Simulation summary

Within PBEsol, an arsenic-on-selenium substitution (As_Se) (site 1 of 2) in ordered CdS₀.₂₅Se₀.₇₅ in #31 (sublattice concentration 1/12) is found to have a substitution energy of 2.14 eV. Within HSE06, a (11-20) slab of sodium magnesium copper fluoride NaMgCuF₆ in #149 (7.7 Å thick film) (remark: doubtful: the run may have ended in a false, metastable or unconverged electronic or spin state) is found to have an electron affinity of 6.96 eV. Within PBEsol, a (0 0 1) slab of rubidium titanium selenide RbTiSe₂ in #15 (8.3 Å thick film) is found to have a net moment of 0.25 μB/atom. Within PBEsol, intermetallic TiTaMoCo in #216 is found to have a bulk modulus of 218 GPa. A neutral arsenic vacancy (V_As) (site 3 of 6) in indium gallium aluminum arsenide InGaAl₄As₆ in #156 (48-atom supercell) was studied in r²SCAN (remark: doubtful: the moment doesn't fit the electron count, so bands are partly filled on this k-mesh), where its net spin moment of the cell equals 0.778 μB and its largest spin moment on one atom equals 0.085 μB. A lanthanum-on-calcium substitution (La_Ca) in intermetallic CaRh₃Sn₂ in #183 (sublattice concentration 1/6) was studied in r²SCAN, where its lattice constant a equals 5.786 Å, its lattice constant c equals 4.135 Å, its mean distance from the doped site to its 6 nearest neighbours equals 3.023 Å and its change in volume per atom equals 0.337 %. A (0 1 0) slab of magnesium bismuth oxide MgBi₂O₄ in #12 (5.0 Å thick film) was studied in PBEsol, where its electron affinity equals 3.47 eV. Bi substituting for Si in La4Si2Sb in I-42d (1 in 8) was studied in HISS+SOC, where its density of states within about 0.4 eV of the Fermi level equals 0.634 states/eV per atom. Within HSE06, a (1 1 0) slab of lead tin oxide PbSnO₃ in #12 (12.7 Å thick film) is found to have an electron affinity of 2.89 eV. Within HSE06, a magnesium-on-cadmium substitution (Mg_Cd) (site 1 of 4) in ordered Cd₀.₅Zn₀.₅S₀.₇₅Se₀.₂₅ in #160 (sublattice concentration 1/12) is found to have a calculated widest gap near the Fermi level of 1.567 eV and a calculated gap between filled and empty levels of 1.567 eV. Within HSE06, a (1 0 0) slab of lead mercury sulfide Pb₂HgS₃ in #12 (12.0 Å thick film) is found to have a calculated band gap of 1.85 eV. the indium rhodium fluoride InRhF₆ in #12 was studied in optB88-vdW (remark: doubtful), where its hole mass (harmonic mean over directions) equals 7.684 m_e. Within r²SCAN, a cobalt-on-rhodium substitution (Co_Rh) (site 2 of 2) in intermetallic NbRh in #10 (sublattice concentration 1/12) is found to have a density of states within about 0.4 eV of the Fermi level of 0.911 states/eV per atom. Within r²SCAN+D3(BJ), ordered Zr₀.₇₅Ti₀.₂₅Te₂ in #166 is found to have a volume of 31.0 Å³/atom. Within HSE06, Cd substituting for In (site 2 of 3) in In3Ga3AlSb7 in Cm (1 in 9) is found to have a calculated widest gap near the Fermi level of 0.533 eV and a calculated gap between filled and empty levels of 0.000 eV. Within HSE06, a (10-11) slab of silver chromium titanium selenide Ag₂Cr₂TiSe₆ in #162 (8.3 Å thick film) is found to have a largest spin moment on one atom of 3.057 μB. Within PET-OMAD-S (machine-learned potential), the titanium rhodium arsenide TiRhAs in #216 is found to have a bulk modulus of 175 GPa. A (0 1 0) slab of lanthanum cobalt carbide LaCoC₂ in #38 (11.3 Å thick film) was studied in LDA (remark: doubtful: it includes the strain energy of another functional's geometry), where its surface energy equals 2.08 J/m2. Within r²SCAN, a (1 0 0) slab of beta-Ni₄Mo (5.7 Å thick film) is found to have a density of states within about 0.2 eV of the Fermi level of 1.267 states/eV per atom. Within r²SCAN+D3(BJ), a titanium-on-polonium substitution (Ti_Po) in PoI₄ in #15 (sublattice concentration 1/8) is found to have a lattice constant a of 13.64 Å, a lattice constant b of 8.537 Å, a lattice constant c of 7.373 Å, a mean distance from the doped site to its 6 nearest neighbours of 2.788 Å and a change in volume per atom of -1.611 %. Within DD-r²SCANH, a radium-on-rubidium substitution (Ra_Rb) in cesium rubidium silver antimonide CsRbAgSb in #11 (sublattice concentration 1/8) (remark: doubtful: the k-mesh, or the interpolation on it, may be too coarse) is found to have a calculated widest gap near the Fermi level of 1.407 eV, a net spin moment of the cell of 1 μB and a largest spin moment on one atom of 0.044 μB. Within r²SCAN, a (1 1 0) slab of cesium mercury fluoride Cs₂HgF₆ in #225 (9.6 Å thick film) is found to have a calculated band gap of 0.00 eV. Within MACE-MPA-0+D3(BJ) (machine-learned potential), the rubidium magnesium iron hydride Rb₂MgFeH₆ in #164 is found to have a shear modulus (Hill average) of 11.09 GPa, a Young's modulus (Hill average) of 29.27 GPa, an elastic constant C11 of 40.49 GPa, an elastic constant C12 of 20.87 GPa, an elastic constant C13 of 1.33 GPa and an elastic constant C33 of 131.4 GPa. The (010) surface of AgSnMnTe3 in P21/m (8.1 Å film) was studied in PBEsol, where its net moment equals 0.67 μB/atom.